Calculated properties

Calculations on argutite (GeO2) (uniaxial strain ∥ [100]: -0.8%) with PET-MAD-S 1.6 (machine-learned potential) yield an E_strained − E_unstrained of 0.396 meV per atom and a longitudinal stress in uniaxial tension (+) or compression (−) of -1.730 GPa.